Ni3MgB2 (#180) / DFT (PBEsol) / density 6.29 g/cm3 / DOS at the Fermi level 0.24 per eV per atom
SrLi4P2 (#166) / LAK / density 2.36 g/cm3 / formation energy with respect to competing phases -11 meV atom⁻¹